First-principles data

We ran B3LYP-D4/C-PCM on the second intermediate in the aqueous cleavage of the Nb-N bond of NbO(OH)2-NHNbO(OH)2 (a cluster model of the oxidised surface of a nitride of Nb) by HF (3 further explicit waters, etchant at 1 mol/L, a path on which the metal first binds the new group; at this point: with the bond whole and a new group other than water on the metal) and found that its distance between the central Nb and the leaving N is 2.279 Å, its niobium–fluorine distance in the new bond is 1.965 Å and its bond angle between the newly attached and departing groups is 79 °.
We ran ωB97X-D3(BJ) on the gas-phase ligand exchange Nb((CH3)3CN)(N(CH3)2)3 + AlH(CH3)2 → NbH((CH3)3CN)(N(CH3)2)2 + Al(N(CH3)2)(CH3)2 and found that its Nb–N bond distance (reacting bond, first reactant) is 2.00 Å, its Mayer bond order in reactant 1 of the Nb–N bond involved in the reaction is 0.85, its first reactant's Hirshfeld charge on niobium is 0.78 e, its r(Al-H) for the reacting bond of reactant 2 is 1.59 Å, its BO_Mayer(Al–H) of the reacting bond in reactant 2 is 0.94 and its Hirshfeld charge on Al in the second reactant is 0.55 e.